r2SCAN run on LaPd2Zn5 [Immm] finished: mean atomic volume = 17.9 Å³/atom
r2SCAN run on La2NiPd3Ge4 [P-4m2] finished: mean atomic volume = 19.0 Å³/atom
r2SCAN run on Au2InGa2 [P21/m] finished: mean atomic volume = 20.1 Å³/atom
r2SCAN run on TaW4Ir5 [P4/mmm] finished: mean atomic volume = 15.1 Å³/atom
r²SCAN+rVV10 run on Ba8Bi3AsBr4 [R-3m] finished: mean atomic volume = 41.4 Å³/atom
r2SCAN run on Y2Co3NiGe4 [P-4m2] finished: mean atomic volume = 15.7 Å³/atom
r2SCAN run on V2Pd9Ag [P4/mmm] finished: mean atomic volume = 14.8 Å³/atom
r²SCAN+rVV10 run on CsK3Zn4Cl12 [R32] finished: mean atomic volume = 35.0 Å³/atom